DFT results

[transition-state theory on HSE06-D3(BJ)//r2SCAN+rVV10] amorphous MoO3 with 4.1 OH per nm² (a model of molybdenum's native oxide), carrying the product of O-H* + Ru(EtCp)2 → O-Ru(EtCp)* + EtCpH, H2 adsorbed, lateral cell area 1.46 nm², under 10 Pa of gas (remark: not checked against measurements; one patch of a glass that a learned potential made; the reference surface relaxed to a lower form): log10 of the equilibrium fractional coverage by the intact molecule, ignoring reactions (250 °C) = -7.1
[transition-state theory on rev-vdW-DF2//r2SCAN+rVV10] bare Ir(111) slab, bis(cyclopentadienyl)ruthenium adsorbed, lateral cell area 1.02 nm², under 10 Pa of gas (remark: this method missed its lab check on desorption; crowded by its periodic images; the adsorbed molecule has a nearly broken bond): log10 of the equilibrium fractional coverage by the intact molecule, ignoring reactions (250 °C) = 0.0
[transition-state theory on r2SCAN+rVV10] OH-terminated amorphous SiO₂ (4.1 OH nm⁻²), HfCl4 adsorbed on a full inhibitor layer of benzoic acid (bound by PhCOOH + OH* → C7H5O2* + H2O; 3.4 per nm²), lateral cell area 1.45 nm², under 10 Pa of gas (remark: not checked against measurements; one patch of a glass that a learned potential made; the slab has a lower form; with estimated vibrations): log10 of the equilibrium fractional coverage by the intact molecule, ignoring reactions (250 °C) = -4.0
[transition-state theory on r2SCAN+rVV10] amorphous TiO₂ at a coverage of 4.1 OH/nm² after conversion of one O-H* site to O-Mo(NMe₂)₃* by Mo(NMe₂)₄ with release of HNMe₂, H2 adsorbed, lateral cell area 1.46 nm², under 10 Pa of gas (remark: not checked against measurements; one patch of a glass that a learned potential made; the precursor's own reaction is doubtful): log10 of the equilibrium fractional coverage by the intact molecule, ignoring reactions (250 °C) = -7.6
[transition-state theory on optB88-vdW//r2SCAN+rVV10] O-precovered Mo(110) (θ = 0.5 ML, threefold hollows, 2×1 structure), bis(ethylcyclopentadienyl)ruthenium adsorbed on a full inhibitor layer of butanethiol (bound by BuSH → C4H9S* + ½ H2; 5.0 per nm²), lateral cell area 1.82 nm², under 10 Pa of gas (remark: not checked against measurements; with estimated vibrations): log10 of the equilibrium fractional coverage by the intact molecule, ignoring reactions (250 °C) = -5.2
[transition-state theory on optB88-vdW//r2SCAN+rVV10] bare W(110), tetrakis(dimethylamido)hafnium adsorbed on a full inhibitor layer of 1-octanethiol (bound by OctSH → C8H17S* + ½ H2; 6.1 per nm²), less one molecule per cell,, 1.48 nm² cell, gas at 10 Pa (remark: not checked against measurements; with estimated vibrations): log10 of the equilibrium fractional coverage by the intact molecule, ignoring reactions (250 °C) = -8.4
[transition-state theory on r2SCAN+rVV10] AlN(0001), with NH2 on three in four of the top Al atoms and NH3 on the rest, carrying the product of Mo(C6H6)2 → Mo(C6H6)* + C6H6, H2 adsorbed, lateral cell area 1.00 nm², under 10 Pa of gas (remark: not checked against measurements; the polar slab has an unscreened field; the precursor's own reaction is doubtful): log10 of the equilibrium fractional coverage by the intact molecule, ignoring reactions (250 °C) = -6.4
[transition-state theory on optB88-vdW//r2SCAN+rVV10] clean (100)-oriented TiN surface, MoCl5 adsorbed on a full inhibitor layer of CF3C2H4SH (bound by CF3C2H4SH → C3H4SF3* + ½ H2; 5.6 per nm²), less one molecule per cell,, lateral cell area 1.78 nm², under 10 Pa of gas (remark: not checked against measurements; its electronic state is in doubt; with estimated vibrations): log10 of the equilibrium fractional coverage by the intact molecule, ignoring reactions (400 °C) = -9.2
[transition-state theory on r2SCAN+rVV10] Si₀.₅Ge₀.₅(100) with Si–Ge dimers each carrying OH on the Si and H on the Ge, the OH alternating sides along the row, tricarbonyl(trimethylenemethane)ruthenium adsorbed on a full inhibitor layer of (dimethylamino)trimethylsilane (bound by SiMe3(NMe2) + H* → SiC3H9* + C2H7N; 3.3 per nm²), less one molecule per cell,, lateral cell area 1.22 nm², under 10 Pa of gas (remark: not checked against measurements; one random arrangement of the alloy; with estimated vibrations): log10 of the equilibrium fractional coverage by the intact molecule, ignoring reactions (250 °C) = -9.0
[transition-state theory on optB88-vdW//r2SCAN+rVV10] OH-terminated amorphous HfO₂ (6.7 OH nm⁻²), HfCl4 adsorbed on a full inhibitor layer of butylamine (bound by BuNH2 + OH* → C4H10N* + H2O; 4.2 per nm²), lateral cell area 1.19 nm², under 10 Pa of gas (remark: not checked against measurements; it binds more strongly between the inhibitors; one patch of a glass that a learned potential made; rates may be too high at low temperature; with estimated vibrations): log10 of the equilibrium fractional coverage by the intact molecule, ignoring reactions (250 °C) = -7.0
[transition-state theory on rev-vdW-DF2//r2SCAN+rVV10] hydroxylated monoclinic ZrO2(-111), with 4.5 bridging OH per nm², carrying the product of Ru(C6H6)(chd) → Ru(C6H6)* + chd, H2 adsorbed, lateral cell area 1.33 nm², under 10 Pa of gas (remark: not checked against measurements): log10 of the equilibrium fractional coverage by the intact molecule, ignoring reactions (250 °C) = -8.5
[transition-state theory on optB88-vdW//r2SCAN+rVV10] wurtzite CoO(0001) with 5.7 bridging OH per nm² (a model of cobalt's native oxide), tricarbonyl(trimethylenemethane)ruthenium adsorbed on a full inhibitor layer of butylphosphonic acid (bound by BuPO3H2 → PC4H10O3* + H*; 2.8 per nm²), 1.40 nm² cell, gas at 10 Pa (remark: not checked against measurements; this method nearly closes the oxide's gap; with estimated vibrations): log10 of the equilibrium fractional coverage by the intact molecule, ignoring reactions (250 °C) = -6.2